Calculations on Cs<sub>2</sub>MnF<sub>4</sub> (cesium tetrafluoromanganate(II)) (space group I4/mmm) with vdW-DF yield a formation enthalpy of -3.02 eV atom⁻¹.
Calculations on ordered Ta<sub>0.2</sub>Nb<sub>0.8</sub>N (space group R-3m) with DFT-PBEsol yield a formation enthalpy of -1.19 eV atom⁻¹.
With SevenNet-0 (machine-learned potential), we obtain for thortveitite-type YDS a formation enthalpy of -3.26 eV atom⁻¹.
Calculations on SrAg<sub>3</sub>Ga<sub>2</sub> (space group P6/mmm) with AM05 yield a formation enthalpy of -0.27 eV atom⁻¹.